| Formula | Space group | Method | ΔEf(RPA) − ΔEf(DFT) [eV per atom] |
|---|---|---|---|
| rock-salt LaP | Fm-3m | derived from VASP (BEEF-vdW) and from the RPA on formation and cohesion (on PBEsol's orbitals) | -0.07 |